formula, symmetry, system, method, average nearest-neighbour interatomic distance [Å], film thickness (nucleus to nucleus) [Å], min. internuclear distance [Å]
ErSeO3Cl, "Pnma, no. 62", "(010) surface, slab thickness = 6.9 Å", PBEsol, 1.952, 5.987, 1.697